Calculated properties

- α-cristobalite SiO2(101) surface with 4.9 single silanol groups/nm², reaction O-Al(OMe)2* + H2O → O-Al(OH)(OMe)* + MeOH (co-reactant's ligand exchange; following O-H* + Al(OMe)3 → O-Al(OMe)2* + MeOH; the grafted Al is bonded to one O and one OH of the surface), 1.63 nm² cell: HSE06-D3(BJ)//r2SCAN+rVV10 with a ωB97M-V cluster correction (remark: not checked against measurements) adsorption energy prior to reaction (negative values indicate binding) -0.92 eV, final-state energy with the by-product desorbed, referenced to the isolated reactants 1.11 eV, energy of the adsorbed products relative to the separated reactants, prior to desorption -0.70 eV, volatile by-product desorption energy 1.81 eV
- β-Si3N4(10-10) with surface group densities of 4.5 nm⁻² for NH2 and 4.5 nm⁻² for NH, etch step (*N)3SiF + HF(g) → (*N)2SiF2 + *NH (HF breaking the Si-N back bond, with a neighbouring group of the surface as the proton's relay), 1.32 nm² cell: HSE06-D3(BJ)//r2SCAN+rVV10 with a ωB97M-V cluster correction (remark: not checked against measurements) pre-reaction adsorption energy (negative = favorable) -0.84 eV, reaction energy ΔEr (product relative to isolated reactants) -0.33 eV
- fluorine-terminated bixbyite-type In2O3(111) with a F surface density of 3.4 nm⁻², ligand transfer F* + Al(CH3)3 → CH3* + AlF(CH3)2, which hands CH3 to a top In atom (originally bonded to 3 O and 3 F; already with 1 CH3 in place of as many F), 1.78 nm² cell: ωB97M-V//r2SCAN+rVV10 (remark: not checked against measurements; the reagent may bind far more strongly at the surface's O) pre-reaction adsorption energy, negative for a bound state -1.68 eV
- clean Ta-terminated θ-TaN(0001), etch step CHF3(g) → CF (on 3 Ta) + F (on 1 Ta) + F (on 3 Ta) + H (on 1 Ta), where that H hasn't left its own atom, but only leans on the surface (CHF3 breaking its C-F bond), 0.89 nm² cell: rev-vdW-DF2//r2SCAN+rVV10 (remark: not checked against measurements; its electronic state is in doubt; the surface is metastable, as it has a lower form) pre-reaction adsorption energy, negative for a bound state -0.12 eV, ΔE from the separated reactants to the product -4.88 eV
- bare Ge(001)-2×1 surface, reaction PH2C(CH3)3(g) → PHC(CH3)3* + H* (dissociative adsorption) at the two atoms of one dimer (bare Ge and bare Ge), 2.56 nm² cell: r2SCAN+rVV10 (remark: not checked against measurements) adsorption energy prior to reaction, negative for binding -1.55 eV, ΔE_rxn from the separated reactants to the product -1.75 eV
- Si(100)-(2×1):H, one H per surface dimer atom, reaction Si-H* + VO(OiPr)3 → Si-VO(OiPr)2* + iPrOH (ligand exchange on a hydrogen-ended surface), 1.18 nm² cell: HSE06-D3(BJ)//r2SCAN+rVV10 with a ωB97M-V cluster correction (remark: not checked against measurements) adsorption energy prior to reaction, negative for binding -0.83 eV, energy change on going from the separated reactants to the separated products 0.33 eV, ΔE_rxn from the separated reactants to the adsorbed products, prior to desorption 0.10 eV, energy of desorption of the gaseous product 0.23 eV
- α-AlF3(01-12) at its fivefold site, ligand transfer F* + B(CH3)3 → CH3* + BF(CH3)2, which hands CH3 to a top Al atom (originally bonded to 5 F), 1.92 nm² cell: r2SCAN+rVV10 (remark: not checked against measurements) pre-reaction adsorption energy, negative for a bound state -0.74 eV, energy change of reaction, separated reactants to products after desorption 1.25 eV, ΔE_rxn (separated reactants → adsorbed products, before desorption) -0.17 eV, ΔE_des of the gaseous product 1.42 eV
- hydroxylated HfO2 (monoclinic) (-111), 2.3 terminal + 2.3 bridging OH/nm^2, reaction O-Ta(NMe2)4* + H2O → O-Ta(NMe2)3(OH)* + HNMe2 (co-reactant's ligand exchange; following O-H* + Ta(NMe2)5 → O-Ta(NMe2)4* + HNMe2; the grafted Ta is bonded to one O and one OH of the surface), 1.31 nm² cell: HSE06-D3(BJ)//r2SCAN+rVV10 (remark: not checked against measurements) adsorption energy prior to reaction, negative for binding -0.97 eV, energy change on going from the separated reactants to the separated products -1.20 eV, reaction energy at the most stable site found, from separated reactants to separated products -1.53 eV, ΔE_rxn from the separated reactants to the adsorbed products, prior to desorption -0.30 eV
- H-covered Ge(001)-2×1, reaction SiH2Cl2(g) + H* → SiHCl2* + H2(g) (exchange with a surface group; the two bonds swap partners) at a surface Sn atom next to Ge, 2.56 nm² cell: ωB97M-V//r2SCAN+rVV10 (remark: not checked against measurements) adsorption energy prior to reaction, negative for binding -0.34 eV, energy change on going from the separated reactants to the separated products -0.40 eV, ΔE_rxn from the separated reactants to the adsorbed products, prior to desorption -0.48 eV, energy of desorption of the gaseous product 0.09 eV
- bare zinc-blende ZnS(110), etch step SF4(g) → F (on 1 Zn) + SF3 (on 1 S and 1 Zn) (SF4 breaking its S-F bond), 1.22 nm² cell: RPBE//r2SCAN+rVV10 (remark: not checked against measurements) pre-reaction adsorption energy, negative for a bound state 0.06 eV, ΔE from the separated reactants to the product 0.67 eV
- bare α-Al2O3(0001), etch step CF3I(g) → CF3 (on 1 O) + I (on 1 Al), with the surface's O-Al and O-Al formed (CF3I breaking its C-I bond), 1.37 nm² cell: r2SCAN+rVV10 (remark: not checked against measurements) pre-reaction adsorption energy (negative = favorable) -0.66 eV, reaction energy ΔEr (product relative to isolated reactants) -1.67 eV
- Si0.5Ge0.5(100)(2×1) with two Cl per dimer (one on each atom), etch step (*Ge)SiCl3 + H(g) → *Ge• + SiHCl3(g) (H• breaking the last Si-Ge back bond, from the Si side; once the site has reacted with 2 Cl2), at a site with one Si that starts bonded to Cl at 2.07, Cl at 2.07, Cl at 2.08, Cl at 2.69 and Ge at 2.55 Å, whose 2.55 Å bond breaks, 1.22 nm² cell: HSE06-D3(BJ)//r2SCAN+rVV10 (remark: not checked against measurements; includes the strain of a crowded layer; one random arrangement of the alloy) pre-reaction adsorption energy (negative = favorable) -0.03 eV, reaction energy from separated reactants to separated products at the most favorable site found -3.42 eV
- β-ZrF4 (-111) facet, ligand transfer F* + Al(CH3)3 → CH3* + AlF(CH3)2, which hands CH3 to a top Zr atom (originally bonded to 6 F), 1.80 nm² cell: HSE06-D3(BJ)//r2SCAN+rVV10 (remark: not checked against measurements) pre-reaction adsorption energy, negative for a bound state -0.75 eV, energy change of reaction, separated reactants to products after desorption 0.34 eV, ΔE_rxn (separated reactants → adsorbed products, before desorption) -1.10 eV, ΔE_des of the gaseous product 1.44 eV
- MgF2 surface with (110) orientation, ligand transfer F* + Al(CH3)3 → CH3* + AlF(CH3)2, which hands CH3 to a top Mg atom (originally bonded to 5 F; already with 1 CH3 in place of as many F), 1.58 nm² cell: r2SCAN+rVV10 (remark: not checked against measurements) pre-reaction adsorption energy, negative for a bound state -1.48 eV